[PET-OMat-S (machine-learned potential)] roquesite (CuInS2), Ru_In, site fraction 1/8: energy of substitution = 2.12 eV
[HSE06 hybrid DFT] layered perovskite Sr2RuO4 in I4/mmm, Sc substituting for Ru, 1 in 5: density of states within about 0.4 eV of the Fermi energy = 0.246 states/eV per atom
[MACE-MPA-0 (machine-learned potential)] tetragonal CdSnTe2 in #123: Hill shear modulus = 19.51 GPa, Young's modulus E in the Hill approximation = 50.16 GPa, mixing energy relative to SnTe and CdTe in the Fm-3m structure = -0.564 meV atom⁻¹, Hill-averaged Poisson ratio = 0.286, longitudinal wave speed c_L in a polycrystal = 3.146 km/s, polycrystalline transverse sound velocity = 1.723 km/s
[r2SCAN meta-GGA] monoclinic In2NP in #8, neutral V_P (site 2 of 3), 36 atoms per supercell: mean outward displacement of first-shell atoms from the defect site = -0.141 angstrom, maximum host-atom displacement = 0.441 angstrom
[r2SCAN meta-GGA] tetragonal Ba5Ga (1 1 0) in #123, slab thickness = 11.7 Å: surface energy σ = 0.35 J/m2
[DFT-LDA] rhombohedral Ga4BP4Sb (11-20) in #160, slab thickness = 3.8 Å: ionization energy = 5.48 eV
[HSE06 hybrid DFT] orthorhombic ScPdGa (0 0 1) in #62, slab thickness = 3.7 Å (remark: doubtful: it includes the strain energy of another functional's geometry): surface energy σ = 1.75 J/m2
[r2SCAN meta-GGA] tetragonal Na2TlPS4 in #121: enthalpy of formation = -0.88 eV atom⁻¹
[PET-OMat-S (machine-learned potential)] Hf2CuGe in P21/m: enthalpy of formation = -0.46 eV atom⁻¹
[GGA-PBEsol] Tl2RuCl2Br4 in C2/m, (110) surface, 11.3 Å film: electron work function = 5.84 eV
[r2SCAN meta-GGA] tetragonal YScSn in #129, neutral Sn_Sc, 24 atoms per supercell, pure elements as reference: defect formation enthalpy ΔH_f = 0.31 eV
[r2SCAN meta-GGA] 3C-GaP, Zr_Ga, site fraction 1/16: total spin moment m_s of the cell = 1 μB, largest local magnetic moment (spin contribution) = 0.419 μB
[PET-OMat-S (machine-learned potential)] hexagonal SrCuSb in #194: volume per atom = 26.4 Å³/atom
[PET-OMat-S (machine-learned potential)] orthorhombic HfNbAg2Ge4 in #74: polycrystalline transverse sound velocity = 2.211 km/s, θ_D from elastic constants = 283.1 K
[r2SCAN meta-GGA] orthorhombic MoCoP in #62, neutral V_P, 24 atoms per supercell, pure elements as reference: defect formation enthalpy ΔH_f = 3.50 eV
[DFT-LDA] HfS2, Se_S in a sheet, site fraction 1/24 (remark: doubtful: it includes the strain energy of another functional's geometry): energy of substitution = 0.58 eV
[HSE06 hybrid DFT] MgVI4, neutral I-on-V antisite in a sheet, 36-atom cell, from the pure elements: defect formation enthalpy ΔH_f = 5.55 eV
[r²SCAN+D3(BJ)] orthorhombic Mo3ReS4Se4 in #25: density of states within about 0.4 eV of the Fermi energy = 0.221 states/eV per atom
[GGA-PBEsol] tetragonal Mg2TiO4 in #91, Ga_Mg (6-fold site), site fraction 1/8: calculated widest gap in the density of states around E_F = 3.329 eV, calculated E_gap (HOMO-LUMO) = 0.000 eV
[CHGNet 0.3.0 (machine-learned potential)] monoclinic Au3Cu12Zn10Ag2 in #5, two solute atoms far from each other: pair interaction energy E_int (negative values indicate attraction) = -0.011 eV
[DFT-LDA] C16 Al2Cu, Li_Al, 25% Li-doped: density of states within about 0.4 eV of the Fermi energy = 0.287 states/eV per atom
[DFT-LDA] SrMgSi in Pnma, (100) surface, 7.7 Å film (remark: doubtful: the gap is so narrow that the bands may be crossed or inverted): calculated lowest direct band-gap energy E_dir = 0.066 eV
[r2SCAN meta-GGA] orthorhombic Rb2Cd5As4 in #63, neutral V_As (site 2 of 2), 44 atoms per supercell: mean outward displacement of first-shell atoms from the defect site = -0.292 angstrom, maximum host-atom displacement = 1.039 angstrom
[GGA-PBEsol] monoclinic Ca2YCu4Ge4 in #12, La_Ca, site fraction 1/6: energy of substitution = -0.52 eV